Task: estimate the DFT-HSE06 result for the Sn<sub>Sr</sub><sup>×</sup> defect in strontium copper tin antimonide (SrCu<sub>2</sub>SnSb<sub>2</sub>) (P-3m1) (24-atom cell, from the pure elements) (remark: doubtful: it includes the strain energy of another functional's geometry).
Answer: formation energy 2.90 eV

Q: What does MACE-MPA-0 (machine-learned potential) give for Hf1 N4 Nb1 V1 Zr1 (P1)?
A: The E<sub>f</sub> is -1.38 eV atom⁻¹.

Q: What does MACE-MPA-0 (machine-learned potential) give for holmium silver telluride (HoAgTe<sub>2</sub>) (P-42<sub>1</sub>m)?
A: The E<sub>f</sub> is -0.94 eV atom⁻¹.

Task: estimate the r2SCAN-L result for the W<sub>Nb</sub> defect in 2H-NbS<sub>2</sub> (P6<sub>3</sub>/mmc) (1 in 8) (remark: doubtful: it includes the strain energy of another functional's geometry).
Answer: substitution energy E<sub>sub</sub> 0.88 eV

Task: estimate the DFT-HSE06 result for Zr3TiSi4O16 (C2) (remark: doubtful: it includes the strain energy of another functional's geometry).
Answer: ZrSiO<sub>4</sub>–TiSiO<sub>4</sub> mixing energy (I41/a endmembers as reference) 14.38 meV atom⁻¹

Q: What does DFT-PBEsol give for the (010) surface of YHfNi2Al4 (Amm2) (8.1 Å film)?
A: The electronic density of states near the Fermi level (within about 0.2 eV) is 0.572 states/eV per atom.

Task: estimate the r2SCAN+SOC result for the H<sub>i</sub><sup>×</sup> defect in scandium palladium germanide (Sc<sub>2</sub>Pd<sub>2</sub>Ge<sub>3</sub>) (P2<sub>1</sub>/m) (28-atom cell, from the pure elements) (remark: doubtful: it includes the strain energy of another functional's geometry).
Answer: formation energy 0.43 eV

Task: estimate the r2SCAN+SOC result for Zn substituting for In (next to 3 Pd, 2 Pt and 6 Ti) in Ti2PtPdIn2 (P-6m2) (1 in 12) (remark: doubtful: it includes the strain energy of another functional's geometry).
Answer: substitution energy E<sub>sub</sub> 0.03 eV